LDA gives Sr2CaMoO6 (I4/m) (remark: doubtful: it includes the strain energy of another functional's geometry) a ΔHf of -3.07 eV per atom.

r²SCAN predicts that TaOSe (No. 65) has a ΔHf of -1.65 eV per atom.

r2SCAN+rVV10 gives Cu3NiRu (No. 107) (remark: doubtful: it includes the strain energy of another functional's geometry) a ΔHf of 0.19 eV per atom.

GGA-PBEsol gives AgNiCo2 (No. 25) a ΔHf of 0.31 eV per atom.